Task: estimate the r2SCAN result for trigonal Fe₇GaAl₄ in P3̄m1.
Answer: E_f -0.2 eV atom⁻¹

Q: What does PBE0-1/3 give for rhombohedral TeSe₂ in R3̄m?
A: The calculated band gap is 1.1 eV.

Q: What does PBEsol give for orthorhombic Cu₂ZnGeSTe₃ in Aem2?
A: The relative energy E_rel (reference: Cm ordering) is 21.12 meV/atom.

Q: What does LDA give for trigonal Ga₂NSb in P3m1 (under +1.5% shear between [11̄00] and [0001])?
A: The shear stress component is 0.278 GPa.